First-principles data

[PBEsol] AlAsS2 in P2/c, #13, at 3 GPa: D(E) averaged from about 0.2 eV below to about 0.2 eV above E_F = 0.153 states/eV per atom
[PBEsol] MgGeAs2 in I-42d, at 0.5 GPa: computed energy gap = 0.7 eV
[r²SCAN+SOC] HfIrSb in P-42m: D(E) averaged from about 0.4 eV below to about 0.4 eV above E_F = 0.241 states/eV per atom
[PBEsol] ordered MgGa0.5Al1.5O4 in R3m, #160 (remark: without LO-TO splitting): maximum zone-center phonon frequency (no LO-TO splitting) = 748 cm^-1
[vdW-DF] C14H14NiO16 in P-1, #2: net magnetic moment μ = 0.0 μ_B/atom
[PBEsol] Ru5Ti3 in Cmmm, #65: volume per atom = 14 Å3/atom
[PET-MAD-S 1.6 (machine-learned potential)] La4AsTe3 in Cmmm, #65: formation energy per atom = -1.9 eV per atom
[PET-OMAD-S (machine-learned potential)] Ga2AuCuLa in I-4m2, #119 (remark: without LO-TO splitting): maximum zone-center phonon frequency (no LO-TO splitting) = 203 cm^-1
[PET-OMat-S (machine-learned potential)] Al3Ag2IrHf3 in P-62m, #189, at 12 GPa: volume per atom = 17 Å3/atom
[SCAN] Hf3Pt in Pm-3n: D(E) averaged from about 0.2 eV below to about 0.2 eV above E_F = 1.078 states/eV per atom
[PET-OMAD-S+D3(BJ) (machine-learned potential)] ZnCaSiGeN4 in I-4, #82, +2% biaxial strain in the (001) plane: volume per atom = 12 Å3/atom
[PBEsol] LiKCsSb in P21/m, #11: K_0 = 14 GPa
[r²SCAN] TaAlMg2O6 in R3, #146: ρ_calc = 5.835 g/cm^3, average nearest-neighbor distance = 1.929 angstrom, a-axis lattice constant = 5.063 angstrom, cell parameter along the c axis = 13.56 angstrom, average Al-site bond length (6 nearest neighbors) = 1.934 angstrom
[HSE06] ZrCdN2 in I41/amd, #141, +1.5% uniaxial strain along [001]: volume per atom = 13 Å3/atom
[r²SCAN+D3(BJ)] C10H10F6IN2P in C2/m, #12, -1.5% biaxial strain in the (100) plane (remark: doubtful): effective mass of electrons = 2.37 m₀
[MACE-MPA-0 (machine-learned potential)] Co6Sn5Al in Cmmm, +1.2% biaxial strain in the (010) plane: volume per atom = 15 Å3/atom